{"compound": "quartz (SiO2)", "space_group": "P3221, trigonal", "system": "hydrogen-aluminum pair (H_i–Al_Si), N↑ − N↓ equivalent to 0 μB at q = 0 and 1 μB at q = -1", "method": "r²SCAN", "remark": "one charge is never the lowest (negative U); such energies were too low in their lab check", "vertical photoionisation energy for electron release from charge state -1 [eV]": 5.70, "vertical luminescence energy for valence-band hole capture, initial defect charge -1 [eV]": 0.91}
{"compound": "h-BN", "space_group": "P63/mmc", "system": "Be on B's site next to Si on B's site, at the measured lattice, charge -1, spin 1/2, about C1 symmetry, nucleus: N with 2 B at 1.41 to 1.44 Å and 1 Si at 1.70 Å, 1.7 Å from the atom with the most spin", "method": "HSE06", "remark": "this charge is never the stable one", "spin-up minus spin-down p occupation in the atom's PAW sphere [electrons]": 0.033}
{"compound": "clean Ir(111) surface", "system": "band of the bend of IrH bonded to 9 Ir and Si (mixed with the Si-Cl stretch of Cl bonded to Ir and Si; the lower in wavenumber of 2 such; one mode per cell) at the reacting site before the step SiH2Cl* → SiH2* + Cl* (earlier: SiH2Cl2 dissociates at its bond to Cl), supercell cross-section 1.0 nm²", "method": "r²SCAN+rVV10", "remark": "one H had left the Si atom beforehand, which the equation doesn't show", "contribution of the assigned motion to the band [%]": 46}
{"compound": "unpassivated Ge(111)-2×2 surface with germanium adatoms", "system": "reaction BCl3(g) → BCl2* + Cl* (dissociative adsorption; BCl2 goes to the Ge rest atom and Cl to the Ge adatom) at an adatom and the nearest rest atom (bare Ge and bare Ge), periodic surface cell, 1.66 nm²", "method": "RPBE//r²SCAN+rVV10", "remark": "not checked against measurements", "adsorption energy before reaction (negative if bound) [eV]": -0.03, "reaction energy from separated reactants to product [eV]": -0.17}
{"compound": "trigonal Ta2C", "space_group": "P-3m1, trigonal", "system": "vacancy-assisted osmium migration, occupying the Ta lattice site, associated with a missing Ta atom", "method": "optB86b-vdW on r²SCAN geometries", "remark": "not checked against measurements; activation energies built on it missed their lab check", "migration barrier within the (001) plane [eV]": 3.15, "upper bound on the migration barrier for three-dimensional diffusion [eV]": 3.68, "highest saddle-point energy for solute jumps, relative to the most stable solute–vacancy pair [eV]": 3.02}
{"compound": "reaction Ru(acac)2(CO)2* → Ru(CH3C(O)CC(CH3)O)(acac)(CO)2* + H* on Al-terminated RuAl(100)", "system": "acac: acetylacetonate", "method": "RPBE//rev-vdW-DF2", "remark": "this method puts whole depositions too far uphill; a bond is so stretched that an adsorbate may be little more than its pieces", "reaction energy relative to isolated adsorbed species, without coadsorbate interactions [eV]": -0.55}
{"compound": "a-InGaZnO (In:Ga:Zn = 5:1:6)", "system": "Zn atom (bonded to 4 O; 3.80 Å from the defect) at interstitial H (charge -1; as a hydroxyl; nearest metals Zn at 2.3 Å, Zn at 2.4 Å, Zn at 2.5 Å, In at 2.9 Å and Zn at 2.9 Å)", "method": "r²SCAN", "remark": "not checked against measurements; a learned potential made the glass; it may ionize in a larger cell; metals trap two of the electrons, and in HSE06 such forms are almost never as stable as charge +1; includes a lasting rearrangement of the glass; without the cell's charged background, about 0.2 eV higher per unit of positive charge; with the core hole its sign may differ", "initial-state contribution to the Zn 1s binding energy shift from the average over Zn atoms in the defect-free film [eV]": -0.20, "initial-state contribution to the Zn 1s binding energy shift, referenced to the same atom with no defect present [eV]": -0.03}
{"compound": "SiF3I on Co/Si-terminated CoSi2(110)", "method": "rev-vdW-DF2", "remark": "this method missed its lab check", "binding energy to the surface (negative if bound) [eV]": -0.50, "E_form using HF, SiH4, HI and H2 gases as references [eV]": -4.93}
{"compound": "Pt on Cu's site in amorphous Cu50Zr50", "system": "mean over sites", "method": "PBEsol on r²SCAN geometries", "remark": "not checked against measurements; a learned potential made the glass", "substitution energy relative to bulk Pt and bulk Cu [eV]": -1.71}
{"compound": "bare GaAs (110) substrate", "system": "surface As atom (bonded to 3 Ga, and to Ta of the adsorbate; 0.2 Å below the adsorbate-free surface's top heavy atom) beside intact adsorbed TaCl5, areal coverage of 0.74 per square nanometer", "method": "r²SCAN+rVV10", "minimum bond distance r_min(As–Ga) [Å]": 2.44, "longest As–Ga bond length [Å]": 2.49, "bond length between surface As and adsorbate Ta [Å]": 2.79}
{"compound": "vapor-phase conversion of CrO2Cl2 and SiH2Cl2 into CrH(O)2Cl and SiHCl3 by exchange of ligands", "method": "ωB97M-V//ωB97X-D3(BJ)", "Eckart tunneling correction factor for the highest transition state at 100 °C": 1, "Eckart tunneling correction factor for the highest transition state at 200 °C": 1, "Eckart tunneling correction factor for the highest transition state at 300 °C": 1, "Eckart tunneling correction factor for the highest transition state at 400 °C": 1}
{"compound": "indium gallium oxide (amorphous, 1 In per 1 Ga)", "system": "O atom (bonded to 3 In and 1 Ga; 3.43 Å from the defect) at interstitial H (charge +1; as a hydroxyl; nearest metals In at 2.7 Å, In at 2.7 Å, In at 2.8 Å, Ga at 3.0 Å and Ga at 3.4 Å)", "method": "HSE06 on r²SCAN geometries", "remark": "such values missed their lab check; a learned potential made the glass; the sign means little, as η is near 1", "¹⁷O quadrupolar coupling constant C_Q [MHz]": 2.85}
{"compound": "a-SiOCN containing 11 at.% H (Si40O40N18C10H14 cell)", "system": "reaction Si-O + H2S → Si-SH + H-O of one molecule with one Si-O bond, attack on the Si of an SiO4 unit at one 1.63 Å bond chosen for a low saddle point, leaving O shared by 2 Si with a bridging angle of 144°", "method": "rev-vdW-DF2 on r²SCAN+rVV10 geometries", "remark": "not checked against measurements; the glass is a bond-switching model", "E(pre-reaction complex) − E(empty glass) − E(free molecule) [eV]": -0.63}
{"compound": "GaN(0001), with three Cl for every four top Ga atoms", "system": "etch step *GaCl2 + HCl(g) → *GaCl2-Cl + H (on 1 N), where Cl is shared with Ga and Ga (HCl splitting its H-Cl bond), 1.05 nm² cell", "method": "ωB97M-V//r²SCAN+rVV10", "remark": "not checked against measurements; the polar slab has an unscreened field", "adsorption energy before reaction (negative if bound) [eV]": -0.19, "reaction energy relative to the separated reactants [eV]": 0.93}
{"compound": "gas-phase dissociative ionization e⁻ + PdF(acac) → Pd(acac) + F⁺ + 2 e⁻", "system": "acac: acetylacetonato", "method": "ωB97M-V//ωB97X-D3(BJ)", "remark": "not checked against measurements", "thermodynamic energy threshold E_thr at 0 K [eV]": 20.85}
{"compound": "wurtzite AlN with Ba replacing Al at the 180° domain wall on (11-20)", "system": "IDB in the armchair configuration, defect charge q = -1, DW area of 107 Å² per defect", "method": "PBEsol on r²SCAN+rVV10 geometries", "remark": "not checked against measurements; uncorrected for its images' field, which can attract the wall", "absolute energy difference between the two domains [eV]": 0.000}
{"compound": "the reaction cyclo[CH(SiI2)CHCHCHCH]* → (Cp)* + SiI2* on Mo/Si-terminated tetragonal MoSi2(110)", "method": "RPBE//rev-vdW-DF2", "transition-state energy relative to the adsorbed reactant [eV]": 1.01}
{"compound": "a-SiOₓ (x = 1.5, Si44O66 model)", "system": "reaction Si-O + H2 → Si-H + H-O of one molecule with one Si-O bond, for a representative 1.62 Å Si–O bond, attacked Si coordinated by 3 O and 1 Si, leaving O by 2 Si, Si–O–Si angle 148°", "method": "r²SCAN on r²SCAN+rVV10 geometries", "remark": "not checked against measurements; the glass is a bond-switching model", "E(pre-reaction complex) − E(empty glass) − E(free molecule) [eV]": 0.05}
{"compound": "interstitially incorporated K in amorphous Ru80P20", "system": "initially placed in the largest voids and relaxed, averaged over sites", "method": "r²SCAN", "remark": "a learned potential made the glass", "K Bader charge at the local minimum [e]": 0.62, "volume of the Bader basin of K at its resting site [Å^3]": 13.6, "magnetic moment of K at rest (not at a saddle point) [Bohr magnetons]": 0, "minimum interatomic distance to K at its resting site [Å]": 2.77}
{"compound": "(001)-oriented fluorinated monoclinic HfO2 with 7.6 bridging F per nm²", "system": "recoil ejection of Hf from the surface, kick along the outward normal to the Hf atom, which has 4 Hf-O and 2 Hf-F bonds to the surface and lies 1.13 Å below the highest atom, 1.06 nm² cell at 0 K, one trajectory after a recoil of 17.35 eV, the departing fragment being the kicked atoms with any ligands that hung on them, less any that have broken away", "method": "r²SCAN molecular dynamics", "remark": "may be off, as the trajectory didn't conserve energy well", "surface-ward force on the departing fragment at 138.08 fs [eV/Å]": 2.36, "surface-ward force on the departing fragment at 181.38 fs [eV/Å]": -1.24, "surface-ward force on the departing fragment at 225.27 fs [eV/Å]": 0.60, "surface-ward force on the departing fragment at 278.78 fs [eV/Å]": 0.19, "surface-ward force on the departing fragment at 330.17 fs [eV/Å]": -3.34, "surface-ward force on the departing fragment at 371.67 fs [eV/Å]": -0.70}
{"compound": "orthorhombic Mo2C", "space_group": "Pbcn, orthorhombic", "system": "vacancy-assisted germanium migration, on the Mo site, paired with a V_Mo, axes a < c < b", "method": "r²SCAN", "remark": "not checked against measurements; activation energies built on it missed their lab check", "energy barrier for migration parallel to [001] [eV]": 3.54, "upper bound on the migration barrier within the (010) plane [eV]": 3.55, "upper bound on the migration barrier for three-dimensional diffusion [eV]": 3.64, "highest saddle-point energy for solute jumps, relative to the most stable solute–vacancy pair [eV]": 3.54}
{"compound": "amorphous Ga-Zn oxide (Ga:Zn = 1:5)", "system": "O atom (bonded to 4 Zn at 1.92 to 2.02 Å), defect-free, quenched sample 7", "method": "r²SCAN", "remark": "such values missed their lab check; a learned potential made the glass", "¹⁷O quadrupolar coupling constant C_Q [MHz]": -1.27, "electric-field-gradient (EFG) asymmetry η": 0.48}
{"compound": "bare Ru(0001)", "system": "band of the antisymmetric deformation of CH3 bonded to three Ru (4 modes per cell) at the reacting site before the step AlMe2* → AlMe* + Me* (earlier: AlMe3 monomer dissociates at its bond to Me), 1.0 nm² cell", "method": "GGA-PBEsol", "remark": "not checked against measurements; one Me had left the Al atom beforehand, which the equation doesn't show; other bonds also changed, which the equation doesn't show", "infrared band strength per cell for out-of-plane polarisation [km/mol]": 0.0}
{"compound": "vacuum-separated ZrO2 (001) slab containing 6 cation planes and constructed from the antipolar orthorhombic structure (space group Pbca)", "system": "Miller indices based on a 10.1 × 5.3 × 5.1 Å unit cell, unpassivated, 2 Al_Zr + 1 V_O per 53 Å² cell, Al in the first subsurface cation layer", "method": "r²SCAN+rVV10", "remark": "not checked against measurements; includes a lasting rearrangement of the host", "E_sol(Al) w.r.t. α-Al₂O₃ and monoclinic ZrO2 [eV per Al]": 0.671, "change in E_vac(dopant side) − E_vac(far side) due to doping [eV]": 1.09}
{"compound": "4H-SiC", "system": "scandium-arsenic pair (Sc_Si–As_Si), 4H polytype, charge +1, spin 1/2, on the hexagonal site of Si and the quasi-cubic site of Si, about Cs symmetry, nucleus: Sc with 5 C at 2.09 to 2.89 Å, part of the defect, 2.16 Å from the atom with the most spin", "method": "HSE06", "spin-up minus spin-down electron count in the atom's Voronoi cell [electrons]": 0.100, "net s-electron spin within the atom's projector augmented-wave sphere [electrons]": 0.006, "spin-up minus spin-down p occupation in the atom's PAW sphere [electrons]": 0.031, "d-orbital spin population in the atom's PAW sphere [electrons]": 0.095}
{"compound": "a-InGaZnO (In:Ga:Zn = 2:1:3)", "system": "O atom (bonded to 1 In and 2 Zn; 3.11 Å from the defect) at interstitial H (charge -1; as H on metal; nearest metals Zn at 1.7 Å, Zn at 1.8 Å, Zn at 1.9 Å, Ga at 3.5 Å and In at 3.5 Å)", "method": "HSE06 on r²SCAN geometries", "remark": "such values missed their lab check; a learned potential made the glass; usually not the lowest form at this charge; includes a lasting rearrangement of the glass", "¹⁷O quadrupolar coupling constant C_Q [MHz]": 4.68}
{"compound": "AlN(10-10) with one NH2 on each surface Al atom and one H on each surface N atom", "system": "C atom (in C5H7O2, which has no bond to the surface; bonded to O and 2 C; one of 2 alike) of reacted acetylacetone (enol) (split into C5H7O2 (with no bond to the surface) and H (on N)), areal coverage of 1.08 per square nanometer", "method": "PBEsol ΔSCF on r²SCAN+rVV10 geometries", "remark": "its lab check passed, but had no case like this; other products may be lower", "BE(C 1s) relative to E_vac of the surface prior to adsorption (single-line experimental calibration) [eV]": 290.69}
{"compound": "Si-N cleavage reaction in the SiN_x wet etch by aqueous H3PO4 (model cluster SiF3-N(SiH3)2)", "system": "associative attack at 1 molar etchant, with 6 more water molecules included explicitly", "method": "ωB97M-V/C-PCM//B3LYP-D4", "remark": "this method missed its lab check; ωB97M-V's Si-N barriers are far below those from measured etch rates", "activation free energy at 25 °C (largest rise from the reactants or any earlier minimum) [kJ/mol]": 50.8, "base-10 logarithm of the per-bond Eyring rate in s⁻¹ at 25 °C and an etchant concentration of 1 mol L⁻¹": 3.9}
{"compound": "breakup of surface-bound CH3CCHCCH into an adsorbed CH2CCHCCH fragment and one hydrogen adatom on the scandium/silicon-terminated (010) face of ScSi (c the shortest axis, b the longest)", "method": "r²SCAN+rVV10//rev-vdW-DF2", "remark": "the same calculation in rev-vdW-DF2 missed its lab check", "transition-state energy relative to the adsorbed reactant [eV]": 0.84}
{"compound": "Si(100)-2×1 fully terminated by H–Si–Si–H dimers", "system": "reaction Si-H* + Al(iBu)3 → Si-Al(iBu)2* + isobutane (ligand exchange on a hydrogen-ended surface), slab area 1.18 nm² per cell", "method": "r²SCAN+rVV10", "d_Al–Si (newly formed bond, final state) [Å]": 2.46}
{"compound": "a-InGaZnO (In:Ga:Zn = 1:1:2)", "system": "O atom (bonded to 1 In, 1 Ga and 1 Zn; 3.01 Å from the defect) at an O vacancy holding one H (charge -1; as H on metal; the missing O was bonded to 1 In, 1 Ga and 1 Zn; nearest metals Ga at 1.7 Å, In at 2.2 Å, Zn at 2.4 Å, Zn at 3.1 Å and Zn at 3.2 Å)", "method": "r²SCAN", "remark": "not checked against measurements; a learned potential made the glass; it may ionize in a larger cell; metals trap two of the electrons, and in HSE06 such forms are almost never as stable as charge +1; without the cell's charged background, about 0.2 eV higher per unit of positive charge; with the core hole its sign may differ", "initial-state contribution to the O 1s binding energy shift from the average over O atoms in the defect-free film [eV]": -0.43, "initial-state contribution to the O 1s binding energy shift, referenced to the same atom with no defect present [eV]": -0.17}
{"compound": "bare NiAl(110)", "system": "ordered monolayer of the phosphonic acid C12H24F3O3P (R-PO(OH)2 → RPO3H* + ½ H2, R = 12,12,12-trifluorododecyl)", "method": "optB88-vdW on rev-vdW-DF2 geometries", "remark": "this kind of calculation missed its lab check", "surface coverage that minimizes the energy per molecule (out of 2.89, 3.46 and 4.33) [molecules/nm²]": 4.33}